Calculated properties

Task: estimate the HSE06 hybrid DFT result for a substitutional hafnium atom in c-Si (remark: not converged with the cell's size; spin-orbit coupling matters here, and is left out; less sure for a partly filled d or f shell; a charge may not be stable).
Answer: transition level above valence band (+2/+1) 0.01 eV, transition level below conduction band (+2/+1) 1.13 eV, transition level above valence band (+1/0) 0.14 eV and transition level below conduction band (+1/0) 1.01 eV

Task: estimate the HSE06 on r2SCAN geometries result for an In atom (bonded to 6 O at 2.09 to 2.35 Å) in low-density amorphous InGaZnO$_4$ (4.75 g/cm³) (sample 8, generated by quenching, no defect introduced) (remark: such values missed their lab check, which had only other elements; a learned potential made the glass).
Answer: quadrupole coupling C_Q of ¹¹⁵In -140 MHz

Task: estimate the r2SCAN ΔSCF result for a Ga atom (with a share of the trapped electrons; neighbours O at 1.92, 1.93 and 1.99 Å; nearest metal In at 2.96 Å; 1.58 Å from the defect) at an O vacancy (charge 0; the missing O was bonded to 2 In and 1 Ga; nearest metals Ga at 1.6 Å, In at 1.9 Å, In at 2.6 Å, In at 3.5 Å and In at 3.7 Å) in amorphous In-Ga-Zn-O (In:Ga:Zn = 3:1:1) (remark: not checked against measurements; a learned potential made the glass; it may ionize in a larger cell).
Answer: core-level Ga 2p binding-energy shift (relative to its element's mean in the defect-free film) -0.43 eV

Q: What does r2SCAN meta-GGA give for a pair made of zinc at the gallium position and hydrogen at an interstitial site in monoclinic Ga$_2$O$_3$ (0 charge state, on the gallium site with 4 oxygen neighbors between 1.84 and 1.87 Å) (remark: such values missed their lab check)?
A: The initial-state O 1s binding-energy shift from the perfect crystal (one atom 1.1 Å from the defect's centre) is 1.13 eV, the initial-state O 1s binding-energy shift from the perfect crystal (one atom 2.0 Å from the defect's centre) is -0.38 eV, the initial-state O 1s binding-energy shift from the perfect crystal (one atom 2.4 Å from the defect's centre, the lower in value of 2 sorts there) is -0.66 eV, the initial-state O 1s binding-energy shift from the perfect crystal (one atom 2.4 Å from the defect's centre, the higher in value of 2 sorts there) is 0.62 eV, the initial-state O 1s binding-energy shift from the perfect crystal (one atom 2.8 Å from the defect's centre) is -0.54 eV and the initial-state O 1s binding-energy shift from the perfect crystal (mean over 2 atoms 2.9 Å from the defect's centre) is 0.03 eV.

Q: What does harmonic transition-state theory on RPBE//rev-vdW-DF2 give for the reaction Ir(EtCp)(cod)* → Ir(cyclo[CCH2CH2CHCHCH2CH2CH])(EtCp)* + H* on Ir(111) (cod: 1,5-cyclooctadiene) (remark: the reactant is unbound in this method, so this means little)?
A: The log10 of the forward rate constant in s⁻¹ (200 °C) is 3.6, the log10 of the forward rate constant in s⁻¹ (300 °C) is 5.2 and the log10 of the forward rate constant in s⁻¹ (400 °C) is 6.4.

Task: estimate the HSE06 hybrid DFT result for near-interface Al_In plus H in an a-HfO$_2$/a-In$_3$GaZn$_2$O$_8$ stack (depth in a-In$_3$GaZn$_2$O$_8$ = 3.3 Å, relative to interface 1) (remark: one site in one model; the glass itself may hold the carrier; includes a wider rearrangement of the stack; its depth differs with its charge; this method missed its lab check).
Answer: transition level above valence band of amorphous In3GaZn2O8 (+3/+1) 0.59 eV

Task: estimate the harmonic transition-state theory on RPBE//rev-vdW-DF2 result for the reaction Al(N(CH3)2)F* → AlF* + N(CH3)2* on Al/Ir-terminated IrAl(110).
Answer: log10 of the forward rate constant in s⁻¹ (200 °C) 3.1, log10 of the forward rate constant in s⁻¹ (300 °C) 4.7, log10 of the forward rate constant in s⁻¹ (400 °C) 5.9 and log10 of the backward rate constant in s⁻¹ (300 °C, per site at unit coverages) 9.9

Q: What does LAK give for O vacancy (V_O) in an MIM stack of amorphous Al$_2$O$_3$ with Ru(0001) electrodes (in amorphous Al$_2$O$_3$, 3.5 Å from the outermost electrode layer at interface 1, site with 3 Al nearest neighbours, areal density 10.5×10¹³ cm⁻²) (remark: one site in one model; includes a wider rearrangement of the stack; far spins add noise; not checked against measurements)?
A: The formation energy at the electrode's Fermi level (against O2 molecules) is 5.45 eV, the scavenging energy to move this site's O into the electrode (negative if favourable) (between the electrode's inner atoms) is 6.47 eV and the energy to move this site's O to the nearer interface (negative if favourable) is 2.47 eV.

Q: What does transition-state theory on optB88-vdW//r2SCAN+rVV10 give for tetrakis(ethylmethylamido)hafnium adsorbed on a full inhibitor layer of butanethiol (bound by BuSH + OH* → C4H9S* + H2O; 3.3 per nm²) on amorphous HfO2 with 6.7 OH per nm² (1.19 nm² cell, gas at 10 Pa) (remark: not checked against measurements; one patch of a glass that a learned potential made; with estimated vibrations)?
A: The log10 of the equilibrium fractional coverage by the intact molecule, ignoring reactions (250 °C) is -6.0.

Task: estimate the harmonic transition-state theory on RPBE//rev-vdW-DF2 result for Mo–Cl bond cleavage in adsorbed MoCl, leaving Mo* and Cl*, on Mo$_3$Si(110) with Si termination.
Answer: log10 of the forward rate constant in s⁻¹ (200 °C) 0.0, log10 of the forward rate constant in s⁻¹ (300 °C) 2.1, log10 of the forward rate constant in s⁻¹ (400 °C) 3.6 and log10 of the backward rate constant in s⁻¹ (300 °C, per site at unit coverages) 11.8

Task: estimate the r2SCAN+rVV10 result for the reaction [CH3O3S]* + Ru(tmm)(CO)3 → [CH3O3S]Ru(tmm)(CO)2* + CO (Ru(tmm)(CO)3 = tricarbonyl(trimethylenemethane)ruthenium) at a full inhibitor layer of methanesulfonic acid (bound by MeSO3H + OH* → CH3SO3* + H2O; 3.4 per nm²), less one molecule per cell, on amorphous SiO$_2$ surface with an OH density of 4.1 nm⁻² (surface cell area 1.45 nm²) (remark: an unconfirmed saddle; one patch of a glass that a learned potential made; the slab has a lower form).
Answer: reacting Ru-O distance at the transition state 2.82 Å and reacting Ru-C distance at the transition state 3.05 Å

Q: What does HSE06 + Boltzmann transport with a constant mean free path give for Pd$_5$Cu$_5$B$_2$ (F$\bar{4}$3m, No. 216) (r2SCAN-relaxed structure) (remark: not checked against measurements)?
A: The transverse orbital magnetoresistance Δρ/ρ (averaged over three axes, with field times mean free path at 100 T nm) is 4.4 %, the transverse orbital magnetoresistance Δρ/ρ (averaged over three axes, with field times mean free path at 1000 T nm) is 73 %, the longitudinal orbital magnetoresistance Δρ/ρ (averaged over three axes, with field times mean free path at 100 T nm) is 0.98 % and the longitudinal orbital magnetoresistance Δρ/ρ (averaged over three axes, with field times mean free path at 1000 T nm) is 11 %.

Task: estimate the HSE06 on r2SCAN geometries result for an O atom (bonded to 3 Ga; 2.50 Å from the defect) at an O vacancy holding two H (charge 0; as two H on metals; the missing O was bonded to 4 Ga; nearest metals Ga at 1.6 Å, Ga at 2.1 Å, Ga at 2.3 Å, Ga at 2.3 Å and Ga at 3.2 Å) in amorphous indium gallium oxide with an atomic In:Ga ratio of 1:2 (remark: such values missed their lab check; a learned potential made the glass).
Answer: quadrupole coupling C_Q of ¹⁷O 6.19 MHz

Q: What does ωB97M(2)//PBE0-D3(BJ) give for the gas-phase reaction Mo(O)HBr3 → MoOBr2 + HBr (remark: not checked against measurements)?
A: The reaction enthalpy at 298 K is 72.6 kJ/mol.

Q: What does r2SCAN-D4/SMD//B3LYP-D4 give for the wet-etch step in which aqueous HF$_2$⁻ breaks the In-P bond of the InP cluster model In(OH)$_2$(H$_2$O)-PH$_2$ (extra explicit waters: 3, etchant: 1 M, path: new group binds to the metal first) (remark: this method missed its lab check; includes the metal's uptake of water; the metal may hold too few waters)?
A: The Gibbs energy of the product complex relative to the separated reactants (25 °C) is -9.1 kJ/mol.

Task: estimate the r2SCAN + T-matrix and Boltzmann transport result for oxygen at an interstitial site in zinc-blende GaAs (F$\bar{4}$3m, No. 216) (1 × 10²⁰ neutral defects per cubic centimeter) (remark: this method missed its lab check; rough, as an atom is too loosely held to be harmonic; its structure depends on the supercell's size).
Answer: mean phonon-defect scattering rate (0.5 THz) 0.091 ns⁻¹, mean phonon-defect scattering rate (1 THz) 0.62 ns⁻¹, mean phonon-defect scattering rate (1.5 THz) 3.1 ns⁻¹, mean phonon-defect scattering rate (2 THz) 35 ns⁻¹, mean phonon-defect scattering rate (3 THz) 36 ns⁻¹ and mean phonon-defect scattering rate (4 THz) 6.0 ns⁻¹

Q: What does B3LYP-D4/C-PCM give for hydrolytic Si–C scission aided by NH$_3$(aq) in the SiF$_3$-CH$_3$ cluster representing a low-k SiCOH dielectric (microsolvated by 3 extra waters, 1 mol/L etchant, associative route) (remark: this method missed its lab check)?
A: The Gibbs energy rise at 25 °C (between the two points that set ωB97M-V's barrier) is 159.1 kJ/mol.

Q: What does PBEsol on HSE06 geometries give for an aluminum vacancy in corundum (Al$_2$O$_3$) (charge +2, spin 3/2, about C1 symmetry, nucleus: O with 3 Al at 1.87 to 1.93 Å, with the most spin, mean of 2 alike) (remark: a lower, rearranged state exists; the state is in doubt)?
A: The isotropic ¹⁷O hyperfine coupling a is -8.73 MHz, the axial ¹⁷O hyperfine coupling b (A∥ = a + 2b) is -31.0 MHz, the quadrupole coupling eQVzz/h of ¹⁷O is -9.00 MHz and the net spin on the atom (in its Voronoi cell) is 0.606 electrons.

Q: What does r2SCAN on r2SCAN+rVV10 geometries give for a surface Cu atom (bonded to 9 Cu, and to C of the adsorbate; 0.1 Å above the adsorbate-free surface's top heavy atom; one of 2 alike) beside intact adsorbed C2F4 on bare Cu(111) (coverage 1.14 per nm²)?
A: The Bader charge of Cu (ground state) is 0.10 e and the Bader charge of Cu (with the core hole, counting its charge) is 0.58 e.

Task: estimate the r2SCAN-D4//ωB97X-D3(BJ) result for gaseous Cu(acac)(PH3) (name: (acetylacetonato)(phosphine)copper) (remark: not checked against measurements; the double hybrid and the other functionals disagree).
Answer: vertical ionization energy 7.22 eV and adiabatic ionization energy 6.91 eV

Task: estimate the r2SCAN meta-GGA result for a Ga atom (bonded to 4 O; 2.83 Å from the defect) at an O vacancy (charge 0; the missing O was bonded to 2 In and 1 Zn; nearest metals In at 1.6 Å, In at 2.3 Å, Ga at 2.8 Å, Zn at 2.9 Å and Ga at 3.4 Å) in amorphous In-Ga-Zn-O (In:Ga:Zn = 3:2:1) (remark: not checked against measurements; a learned potential made the glass; with the core hole its sign may differ).
Answer: initial-state Ga 1s binding-energy shift (relative to its element's mean in the defect-free film) 0.11 eV and initial-state Ga 1s binding-energy shift (relative to the same atom without the defect) -0.05 eV

Q: What does r2SCAN meta-GGA give for an O atom (neighbours Ga at 1.86 Å (which has 5 O), Ga at 1.91 Å (5 O), In at 2.15 Å (5 O)) in amorphous In-Ga-Zn-O (In:Ga:Zn = 2:1:2) (sample 1, generated by quenching, no defect introduced) (remark: not checked against measurements; a learned potential made the glass)?
A: The initial-state O 1s binding-energy shift (relative to its element's mean in the defect-free film) is -0.39 eV.

Q: What does TASK on r2SCAN geometries give for bulk ZnO (P63mc) in which boron occupies 2.78% of the zinc positions (impurity density 1.2×10²¹ cm⁻³) (periodically doped with neutral impurities, r2SCAN cell parameters from before doping, excluding SOC) (remark: not checked against measurements)?
A: The Fermi level above the conduction band edge (undoped host with as many electrons in jellium) is 1.150 eV.

Task: estimate the vdW-DF2 result for AlMe2Cl adsorbed on the bare Ag(111) surface (adsorbed without dissociation, 0.87/nm²) (remark: the same calculation in r2SCAN+rVV10 missed its lab check; counts from the monomer, though the vapour can be largely dimers).
Answer: adsorption energy (negative if bound) -0.47 eV